Computed values

| Formula | Space group | System | Theory | Result |
|---|---|---|---|---|
| Hf2Si (dihafnium silicide) | I4/mcm | Si-site Cd (Cd_Si), 12.5% Cd | LAK | density of states within about 0.4 eV of the Fermi level 0.485 states/eV per atom |
| Y6RhTe2 | P31m | Cl substituting for Te, 1 in 6 | DFT (PBEsol) | substitution energy 0.93 eV |
| Ge11C | C2 | neutral Ge interstitial (Ge_i), 24-atom cell, Ge-rich | PET-OMAD-S (machine-learned potential) | formation energy 1.20 eV |
| Ti4AgZn | - | (110)-oriented film, about 8 Å thick, with Li for the outermost Ag | DFT (PBEsol) | density of states within about 0.2 eV of the Fermi level 0.995 states/eV per atom; spin polarisation near the Fermi level 15.25 %; largest spin moment on one atom 0.894 μB |